Computed values

PBEsol ΔSCF on r2SCAN geometries predicts that Na on In's site in zinc-blende InP [F-43m] (charge -2, atom: In with 4 P at 2.50 to 2.58 Å, 4.2 Å from the defect) (remark: such values missed their lab check, which had only other elements; one k-point can split like atoms by about 0.3 eV) has an In 3d binding energy shift with respect to the pristine bulk of -0.54 eV.

LAK ΔSCF on r2SCAN geometries gives an In atom (with a share of the trapped electrons; neighbours O at 2.07, 2.12, 2.27 and 2.43 Å; nearest metal Zn at 2.56 Å; 2.67 Å from the defect) at interstitial H (charge -1; as a hydroxyl; nearest metals Zn at 2.4 Å, Zn at 2.5 Å, In at 2.7 Å, In at 2.9 Å and In at 3.0 Å) in amorphous In-Ga-Zn oxide (In:Ga:Zn = 2:1:2) (remark: not checked against measurements; a learned potential made the glass; it may ionize in a larger cell; metals trap two of the electrons, and in HSE06 such forms are almost never as stable as charge +1; includes a lasting rearrangement of the glass; without the cell's charged background, about 0.2 eV higher per unit of positive charge) an In 3d BE shift vs. mean In BE of the defect-free film of -0.81 eV.

HSE06 ΔSCF on r2SCAN geometries gives the In-vacancy pair ($\mathrm{In_{Sn}}$–$\mathrm{V_{O}}$) in romarchite (tin monoxide) (charge -1, atom: In with 3 O at 2.35 to 2.38 Å, part of the defect) (remark: such values missed their lab check, which had only other elements) an In 3d BE shift referenced to the indium-on-tin defect with charge -1 of -0.03 eV.

LAK ΔSCF on r2SCAN geometries gives an In atom (with a share of the trapped electrons; neighbours O at 2.14, 2.20, 2.22 and 2.35 Å; nearest metal In at 2.92 Å; 1.78 Å from the defect) at an O vacancy with one H 2.1 Å away (charge -1; as H on metal; the missing O was bonded to 3 In and 1 Zn; the metals nearest to the vacant site are In at 1.6 Å, In at 1.8 Å, Zn at 2.4 Å, In at 2.8 Å and In at 3.5 Å) in amorphous In-Ga-Zn oxide (In:Ga:Zn = 10:1:1) (remark: not checked against measurements; a learned potential made the glass; it may ionize in a larger cell; metals trap two of the electrons, and in HSE06 such forms are almost never as stable as charge +1; without the cell's charged background, about 0.2 eV higher per unit of positive charge) an In 3d BE shift vs. mean In BE of the defect-free film of -0.26 eV.

LAK ΔSCF on r2SCAN geometries gives an In atom (with a share of the trapped electrons; neighbours O at 2.07 and 2.07 Å; nearest metal Zn at 2.67 Å; 3.11 Å from the defect) at interstitial H (charge -1; as a hydroxyl; nearest metals Ga at 2.3 Å, In at 2.7 Å, Zn at 2.7 Å, In at 2.9 Å and In at 3.0 Å) in In-Ga-Zn oxide (amorphous, 2:1:3 metal atomic ratio) (remark: not checked against measurements; a learned potential made the glass; the structure isn't a minimum in HSE06; it may ionize in a larger cell; metals trap two of the electrons, and in HSE06 such forms are almost never as stable as charge +1; without the cell's charged background, about 0.2 eV higher per unit of positive charge) an In 3d BE shift vs. mean In BE of the defect-free film of -0.63 eV.

LAK ΔSCF on r2SCAN geometries predicts that an In atom (neighbours O at 2.02, 2.07, 2.17, 2.18 and 2.24 Å; nearest metal Ga at 3.08 Å; 3.07 Å from the defect) at an O vacancy (charge +2; the missing O was bonded to 1 In and 2 Ga; nearest metals Ga at 2.4 Å, In at 2.5 Å, Ga at 2.5 Å, In at 3.1 Å and Ga at 3.6 Å) in a-In-Ga-O (cation ratio In:Ga = 1:2) (remark: not checked against measurements; a learned potential made the glass; includes a lasting rearrangement of the glass; without the cell's charged background, about 0.2 eV higher per unit of positive charge) has an In 3d BE shift vs. mean In BE of the defect-free film of 0.03 eV.

r2SCAN ΔSCF predicts that an In atom (with a share of the trapped electrons; neighbours O at 2.15, 2.20, 2.25 and 2.29 Å; nearest metal In at 2.90 Å; 2.04 Å from the defect) at an O vacancy holding one H (charge -1; as H on metal; the missing O was bonded to 4 In; nearest metals In at 1.6 Å, In at 2.0 Å, In at 2.3 Å, In at 2.7 Å and In at 3.8 Å) in In-Ga-Zn oxide (amorphous, 4:1:1 metal atomic ratio) (remark: not checked against measurements; a learned potential made the glass; it may ionize in a larger cell; metals trap two of the electrons, and in HSE06 such forms are almost never as stable as charge +1; without the cell's charged background, about 0.2 eV higher per unit of positive charge) has an In 3d BE shift vs. mean In BE of the defect-free film of -0.23 eV.

HSE06 ΔSCF on r2SCAN geometries predicts that an In atom (neighbours O at 2.04, 2.10, 2.10, 2.12, 2.37 and 2.50 Å; nearest metal Zn at 3.05 Å; 2.33 Å from the defect) at interstitial H (charge +1; as a hydroxyl; nearest metals In at 2.3 Å, In at 2.5 Å, In at 2.6 Å, Zn at 2.7 Å and In at 2.8 Å) in In-Ga-Zn oxide (amorphous, 3:2:1 metal atomic ratio) (remark: not checked against measurements; a learned potential made the glass; without the cell's charged background, about 0.2 eV higher per unit of positive charge) has an In 3d BE shift vs. mean In BE of the defect-free film of 0.32 eV.

HSE06 ΔSCF on r2SCAN geometries gives an In atom (with a share of the trapped electrons; neighbours O at 2.13, 2.13 and 2.22 Å; nearest metal Ga at 2.95 Å; 1.57 Å from the defect) at an O vacancy (charge 0; the missing O was bonded to 2 In and 1 Ga; nearest metals In at 1.6 Å, Ga at 1.7 Å, In at 2.4 Å, Zn at 3.3 Å and In at 3.6 Å) in In-Ga-Zn oxide (amorphous, 5:1:6 metal atomic ratio) (remark: not checked against measurements; a learned potential made the glass; it may ionize in a larger cell) an In 3d BE shift vs. mean In BE of the defect-free film of -0.59 eV.

PBEsol ΔSCF on r2SCAN geometries predicts that the In-Nb pair ($\mathrm{In_{Hf}}$–$\mathrm{Nb_{Hf}}$) in monoclinic hafnium oxide (charge 0, atom: In with 7 O at 2.09 to 2.35 Å, part of the defect) (remark: such values missed their lab check, which had only other elements) has an In 3d BE shift referenced to the indium-on-hafnium defect with charge -1 of 0.28 eV.

LAK ΔSCF on r2SCAN geometries gives an In atom (with a share of the trapped electrons; neighbours O at 2.12, 2.18, 2.28 and 2.30 Å; nearest metal Zn at 2.86 Å; 1.71 Å from the defect) at an O vacancy with one H 2.4 Å away (charge -1; as H on metal; the missing O was bonded to 1 In and 3 Zn; the metals nearest to the vacant site are In at 1.7 Å, Zn at 1.8 Å, Zn at 2.0 Å, Zn at 2.3 Å and In at 3.3 Å) in a-In-Zn-O (cation ratio In:Zn = 1:3) (remark: not checked against measurements; a learned potential made the glass; it may ionize in a larger cell; metals trap two of the electrons, and in HSE06 such forms are almost never as stable as charge +1; without the cell's charged background, about 0.2 eV higher per unit of positive charge) an In 3d BE shift vs. mean In BE of the defect-free film of -0.91 eV.

LAK ΔSCF on r2SCAN geometries predicts that a metal with a share of the trapped electrons at an O vacancy holding one H (charge -1; with two electrons trapped on metals) in In-Ga-Zn oxide (amorphous, 5:1:3 metal atomic ratio) (remark: not checked against measurements; a learned potential made the glass; without the cell's charged background, about 0.2 eV higher per unit of positive charge; most sites may ionize in a larger cell; most sites are probably less stable than at charge +1) has an In 3d core-level shift (CLS) averaged over the 20 sites with 4 O as bonded neighbours and referenced to the mean In binding energy in the defect-free film of -0.33 eV and an In 3d core-level shift (CLS) averaged over the 6 sites with 5 O as bonded neighbours and referenced to the mean In binding energy in the defect-free film of -0.45 eV.

HSE06 ΔSCF on r2SCAN geometries gives an In atom (with a share of the trapped electrons; neighbours O at 2.10, 2.10, 2.29, 2.42 and 2.51 Å; nearest metal In at 2.88 Å; 3.04 Å from the defect) at interstitial H (charge -1; as a hydroxyl; nearest metals Ga at 2.5 Å, In at 2.6 Å, In at 2.7 Å, In at 3.0 Å and In at 3.2 Å) in In-Ga-Zn oxide (amorphous, 2:3:1 metal atomic ratio) (remark: not checked against measurements; a learned potential made the glass; it may ionize in a larger cell; metals trap two of the electrons, and in HSE06 such forms are almost never as stable as charge +1; without the cell's charged background, about 0.2 eV higher per unit of positive charge) an In 3d BE shift vs. mean In BE of the defect-free film of -0.67 eV.

r2SCAN ΔSCF gives an In atom (neighbours O at 2.09, 2.15, 2.16, 2.23 and 2.27 Å; nearest metal Ga at 3.12 Å; 3.55 Å from the defect) at an O vacancy (charge +2; the missing O was bonded to 2 In and 1 Ga; nearest metals Ga at 2.0 Å, In at 2.2 Å, In at 2.6 Å, In at 3.0 Å and Ga at 3.4 Å) in amorphous In-Ga oxide (In:Ga = 2:1) (remark: not checked against measurements; a learned potential made the glass; without the cell's charged background, about 0.2 eV higher per unit of positive charge) an In 3d BE shift vs. mean In BE of the defect-free film of 0.18 eV.

HSE06 ΔSCF on r2SCAN geometries predicts that an In atom (neighbours O at 2.08, 2.16, 2.20, 2.34 and 2.43 Å; H at 1.84 Å; nearest metal Ga at 3.19 Å; 1.84 Å from the defect) at an O vacancy holding one H (charge -1; as H on metal; the missing O was bonded to 1 In, 2 Ga and 1 Zn; nearest metals Zn at 2.1 Å, In at 2.2 Å, Ga at 2.2 Å, Ga at 2.8 Å and Zn at 3.1 Å) in In-Ga-Zn oxide (amorphous, 1:4:1 metal atomic ratio) (remark: not checked against measurements; a learned potential made the glass; it may ionize in a larger cell; metals trap two of the electrons, and in HSE06 such forms are almost never as stable as charge +1; without the cell's charged background, about 0.2 eV higher per unit of positive charge) has an In 3d BE shift vs. mean In BE of the defect-free film of -0.72 eV.

HSE06 ΔSCF on r2SCAN geometries gives an In atom (neighbours O at 2.11, 2.12, 2.14, 2.17, 2.21 and 2.57 Å; nearest metal In at 3.22 Å; 2.6 Å from the defect) at interstitial H (charge +1; as a hydroxyl; nearest metals Ga at 2.4 Å, In at 2.6 Å, In at 2.7 Å, In at 2.8 Å and In at 3.1 Å) in a-In-Ga-O (cation ratio In:Ga = 3:1) (remark: not checked against measurements; a learned potential made the glass; without the cell's charged background, about 0.2 eV higher per unit of positive charge) an In 3d BE shift vs. mean In BE of the defect-free film of 0.22 eV.

r2SCAN ΔSCF on HSE06 geometries predicts that an In atom (bonded to 5 O at 2.02 to 2.15 Å; 4.2 Å from the defect's centre; 4.7 Å into the amorphous InGaZnO4 from the interface) at interstitial O (charge +1; spin moment 1 μB; 2.7 Å into the amorphous InGaZnO4 from the interface) in a stack of amorphous SiO$_{2}$ on an amorphous InGaZnO$_{4}$ substrate (remark: atoms' shifts narrowly missed their lab check; one small model of the interface; the mean of any spin-split line; includes a wider rearrangement of the stack) has an In 3d chemical shift relative to the same atom in the absence of the defect of 0.14 eV.

HSE06 ΔSCF on r2SCAN geometries predicts that Te on As's site next to a vacancy of In in CuAu-I ordered InGaAs2 [P-4m2] (In and Ga in alternate (001) planes (the real alloy is mostly random), charge -2, atom: In with 3 As at 2.62 to 2.63 Å and 1 Te at 2.81 Å, 2.8 Å from the defect) (remark: such values missed their lab check, which had only other elements; one k-point can split like atoms by about 0.3 eV) has an In 3d binding energy shift with respect to the pristine bulk of -0.26 eV.

HSE06 ΔSCF on r2SCAN geometries predicts that an In atom (neighbours O at 2.04, 2.09, 2.30 and 2.37 Å; H at 1.73 Å; nearest metal In at 3.34 Å; 1.73 Å from the defect) at an O vacancy holding two H (charge 0; as two H on metals; the missing O was bonded to 3 In; nearest metals In at 1.9 Å, In at 2.1 Å, In at 2.3 Å, In at 3.1 Å and Ga at 3.4 Å) in In-Ga-Zn oxide (amorphous, 2:1:1 metal atomic ratio) (remark: not checked against measurements; a learned potential made the glass) has an In 3d BE shift vs. mean In BE of the defect-free film of 0.10 eV.

HSE06 ΔSCF on r2SCAN geometries gives an In atom (with a share of the trapped electrons; neighbours O at 2.09, 2.17, 2.26 and 2.31 Å; nearest metal In at 2.85 Å; 1.78 Å from the defect) at an O vacancy (charge 0; the missing O was bonded to 4 In; nearest metals In at 1.8 Å, In at 1.9 Å, In at 2.3 Å, In at 2.8 Å and Zn at 3.8 Å) in In-Ga-Zn oxide (amorphous, 3:1:1 metal atomic ratio) (remark: not checked against measurements; a learned potential made the glass; the structure isn't a minimum in HSE06; includes a lasting rearrangement of the glass) an In 3d BE shift vs. mean In BE of the defect-free film of -0.12 eV.

HSE06 ΔSCF on r2SCAN geometries predicts that the In-Li pair ($\mathrm{In_{Ga}}$–$\mathrm{Li_{i}}$) in monoclinic gallium oxide (charge +1, on the Ga site with 6 O at 1.94 to 2.07 Å, atom: In with 6 O at 2.07 to 2.21 Å, part of the defect) (remark: such values missed their lab check, which had only other elements) has an In 3d BE shift referenced to the indium-on-gallium defect with charge 0 of 0.44 eV.

HSE06 ΔSCF on r2SCAN geometries gives an In atom (neighbours O at 2.08, 2.13, 2.17 and 2.20 Å; H at 1.86 Å; nearest metal In at 3.15 Å; 1.86 Å from the defect) at an O vacancy holding one H (charge +1; as H on metal; the missing O was bonded to 3 In; nearest metals In at 2.0 Å, In at 2.0 Å, In at 2.2 Å, Zn at 3.3 Å and In at 3.6 Å) in a-In-Zn-O (cation ratio In:Zn = 5:1) (remark: not checked against measurements; a learned potential made the glass; without the cell's charged background, about 0.2 eV higher per unit of positive charge) an In 3d BE shift vs. mean In BE of the defect-free film of 0.47 eV.

HSE06 ΔSCF on r2SCAN geometries gives an In atom (with a share of the trapped electrons; neighbours O at 2.08, 2.14 and 2.24 Å; nearest metal Zn at 2.46 Å; 3.08 Å from the defect) at an O vacancy holding one H (charge -1; as H on metal; the missing O was bonded to 3 Zn; nearest metals Zn at 1.7 Å, Zn at 1.7 Å, Zn at 2.8 Å, Zn at 3.1 Å and In at 3.1 Å) in amorphous In-Zn oxide (In:Zn = 1:2) (remark: not checked against measurements; a learned potential made the glass; it may ionize in a larger cell; metals trap two of the electrons, and in HSE06 such forms are almost never as stable as charge +1; includes a lasting rearrangement of the glass; without the cell's charged background, about 0.2 eV higher per unit of positive charge) an In 3d BE shift vs. mean In BE of the defect-free film of -0.72 eV.

HSE06 ΔSCF on r2SCAN geometries predicts that an In atom (with a share of the trapped electrons; neighbours O at 2.21, 2.23, 2.26, 2.26 and 2.53 Å; nearest metal In at 3.12 Å; 1.76 Å from the defect) at an O vacancy (charge 0; the missing O was bonded to 4 In; nearest metals In at 1.8 Å, In at 1.9 Å, In at 2.2 Å, In at 2.9 Å and In at 3.5 Å) in amorphous form of In$_{2}$O$_{3}$ (remark: not checked against measurements; a learned potential made the glass; it may ionize in a larger cell) has an In 3d BE shift vs. mean In BE of the defect-free film of -0.21 eV.

HSE06 ΔSCF on r2SCAN geometries gives an In atom (with a share of the trapped electrons; neighbours O at 2.05, 2.16, 2.20, 2.31 and 2.42 Å; nearest metal Zn at 2.98 Å; 2.14 Å from the defect) at an O vacancy with one H 3.4 Å away (charge -1; as H on metal; the missing O was bonded to 1 In, 1 Ga and 2 Zn; the metals nearest to the vacant site are In at 1.4 Å, In at 2.1 Å, In at 2.1 Å, Zn at 3.0 Å and Ga at 3.4 Å) in In-Ga-Zn oxide (amorphous, 4:2:3 metal atomic ratio) (remark: not checked against measurements; a learned potential made the glass; metals trap two of the electrons, and in HSE06 such forms are almost never as stable as charge +1; without the cell's charged background, about 0.2 eV higher per unit of positive charge) an In 3d BE shift vs. mean In BE of the defect-free film of -0.52 eV.

HSE06 ΔSCF on r2SCAN geometries gives an In atom (neighbours O at 2.07, 2.07, 2.12 and 2.17 Å; H at 1.88 Å; nearest metal In at 3.14 Å; 1.88 Å from the defect) at an O vacancy holding one H (charge +1; as H on metal; the missing O was bonded to 3 In; nearest metals In at 2.1 Å, In at 2.2 Å, In at 2.5 Å, Zn at 3.1 Å and Zn at 3.1 Å) in a-In-Zn-O (cation ratio In:Zn = 2:1) (remark: not checked against measurements; a learned potential made the glass; without the cell's charged background, about 0.2 eV higher per unit of positive charge) an In 3d BE shift vs. mean In BE of the defect-free film of -0.04 eV.

HSE06 ΔSCF on r2SCAN geometries gives an In atom (with a share of the trapped electrons; neighbours O at 2.11, 2.18, 2.22 and 2.47 Å; nearest metal Ga at 2.68 Å; 3.66 Å from the defect) at interstitial H (charge -1; as a hydroxyl; nearest metals Ga at 2.2 Å, Ga at 2.3 Å, Ga at 2.3 Å, Ga at 2.6 Å and Ga at 2.7 Å) in a-In-Ga-O (cation ratio In:Ga = 1:5) (remark: not checked against measurements; a learned potential made the glass; metals trap two of the electrons, and in HSE06 such forms are almost never as stable as charge +1; includes a lasting rearrangement of the glass; without the cell's charged background, about 0.2 eV higher per unit of positive charge) an In 3d BE shift vs. mean In BE of the defect-free film of -0.42 eV.

r2SCAN ΔSCF predicts that a metal with a share of the trapped electrons at interstitial H (charge -1; with two electrons trapped on metals) in amorphous form of InGaZnO$_{4}$ (remark: not checked against measurements; a learned potential made the glass; without the cell's charged background, about 0.2 eV higher per unit of positive charge; some sites may ionize in a larger cell; some sites aren't minima in HSE06; most sites include a lasting rearrangement of the glass; most sites are probably less stable than at charge +1) has a mean In 3d core-level binding-energy shift over 68 In sites (relative to the In mean in the defect-free film) of -0.45 eV, a minimum In 3d core-level binding-energy shift over 68 In sites (relative to the In mean in the defect-free film) of -1.15 eV, an In 3d chemical shift with respect to the average In 3d binding energy in the defect-free film, highest of 68 sites where that atom is indium of 0.35 eV and an In 3d core-level shift (CLS) averaged over the 19 sites with 3 O as bonded neighbours and referenced to the mean In binding energy in the defect-free film of -0.33 eV.

LAK ΔSCF on r2SCAN geometries gives an In atom (neighbours O at 2.05, 2.08, 2.16, 2.26 and 2.35 Å; nearest metal In at 3.18 Å; 2.38 Å from the defect) at an O vacancy (charge +2; the missing O was bonded to 2 In and 1 Ga; nearest metals In at 2.3 Å, In at 2.4 Å, Ga at 3.3 Å, In at 3.4 Å and In at 3.6 Å) in a-In-Ga-O (cation ratio In:Ga = 1:1) (remark: not checked against measurements; a learned potential made the glass; without the cell's charged background, about 0.2 eV higher per unit of positive charge) an In 3d BE shift vs. mean In BE of the defect-free film of 0.69 eV.

r2SCAN ΔSCF gives an In atom (with a share of the trapped electrons; neighbours O at 2.07, 2.14 and 2.18 Å; nearest metal In at 2.84 Å; 3.03 Å from the defect) at interstitial H (charge -1; as a hydroxyl; nearest metals Ga at 2.3 Å, Ga at 2.3 Å, Zn at 2.8 Å, Zn at 3.0 Å and In at 3.0 Å) in In-Ga-Zn oxide (amorphous, 1:2:1 metal atomic ratio) (remark: not checked against measurements; a learned potential made the glass; metals trap two of the electrons, and in HSE06 such forms are almost never as stable as charge +1; includes a lasting rearrangement of the glass; without the cell's charged background, about 0.2 eV higher per unit of positive charge) an In 3d BE shift vs. mean In BE of the defect-free film of -0.56 eV.

PBEsol ΔSCF on HSE06 geometries predicts that an In atom (bonded to 4 O at 1.99 to 2.23 Å; 2.6 Å from the defect's centre; 7.2 Å into the amorphous In3GaZn2O8 from the other interface) at an O vacancy (charge +2; 5.2 Å into the amorphous In3GaZn2O8 from the interface) in a stack of amorphous Al$_{2}$O$_{3}$ on an amorphous In$_{3}$GaZn$_{2}$O$_{8}$ substrate (remark: atoms' shifts narrowly missed their lab check; one small model of the interface; includes a wider rearrangement of the stack) has an In 3d XPS peak shift toward higher binding energy from the average position inside the amorphous In$_{3}$GaZn$_{2}$O$_{8}$ before the defect is introduced of 0.78 eV, an initial-state part of ΔE$_{B}$(In 3d) w.r.t. the mean E$_{B}$ of interior sites in amorphous In$_{3}$GaZn$_{2}$O$_{8}$ with the defect absent of 0.86 eV and an In 3d final-state shift, referenced to the mean peak position in the interior of the pristine amorphous In$_{3}$GaZn$_{2}$O$_{8}$ of -0.08 eV.

HSE06 ΔSCF on r2SCAN geometries predicts that an In atom (neighbours O at 2.07, 2.17, 2.40, 2.42 and 2.55 Å; H at 1.73 Å; nearest metal Zn at 3.21 Å; 1.73 Å from the defect) at an O vacancy holding two H (charge 0; as two H on metals; the missing O was bonded to 2 In and 2 Zn; nearest metals Zn at 1.8 Å, In at 2.2 Å, In at 2.4 Å, Zn at 2.6 Å and Ga at 3.3 Å) in In-Ga-Zn oxide (amorphous, 1:1:2 metal atomic ratio) (remark: not checked against measurements; a learned potential made the glass) has an In 3d BE shift vs. mean In BE of the defect-free film of 0.08 eV.